First-principles data

Y4Ti3SnO14 (R-3m) was studied in r2SCAN meta-GGA, where its a equals 7.205 Å, its unit cell dimension c equals 17.62 Å, its ρ equals 5.296 g/cm^3, its average distance from each atom to its closest neighbor equals 2.031 Å and its Ti–neighbour distance averaged over the 6 closest atoms equals 1.962 Å. Within GGA-PBEsol, Ge1 Ni1 Pd1 Si1 (Pmc21) is found to have an a of 3.433 Å, a b of 5.914 Å, a unit cell dimension c of 5.440 Å, a ρ of 7.993 g/cm^3, an average distance from each atom to its closest neighbor of 2.358 Å and a smallest interatomic separation of 2.314 Å. Ti_Mn (next to 4 Ni and 8 Pd) in Mn2 Ni3 Pd3 (P-4m2) (site fraction 1/8) was studied in GGA-PBE, where its a equals 3.749 Å, its unit cell dimension c equals 7.582 Å, its average nearest-neighbor distance at the 12-coordinate dopant site equals 2.692 Å and its relative variation of the volume per atom equals 0.055 %. S_N in ordered Ta0.5Nb0.5N (P-6m2) (site fraction 1/24) was studied in r2SCAN meta-GGA, where its a equals 2.976 Å, its unit cell dimension c equals 5.655 Å, its average nearest-neighbor distance at the 6-coordinate dopant site equals 2.349 Å and its relative variation of the volume per atom equals 2.053 %. Within GGA-PBEsol, ordered Hf0.5Ti0.5O2 (P2/c) is found to have an a of 5.459 Å, a b of 5.469 Å, a unit cell dimension c of 5.727 Å, a ρ of 6.398 g/cm^3, an average distance from each atom to its closest neighbor of 1.945 Å and a conventional unit cell angle β of 118.2 °. In experiments on Hf0.5Ti0.5O2 (Pbcn), the density is 7.21 g/cm³. P1 Pt5 Zn1 (P4/mmm) was studied in GGA-PBE, where its a equals 3.920 Å and its unit cell dimension c equals 6.990 Å. Within GGA-PBEsol, SnSi4Ge5 (Cm) is found to have an a of 6.928 Å, a b of 20.02 Å and a unit cell dimension c of 3.996 Å. ScGa2AlO6 (R3) was studied in GGA-PBEsol, where its a equals 5.016 Å and its unit cell dimension c equals 13.53 Å.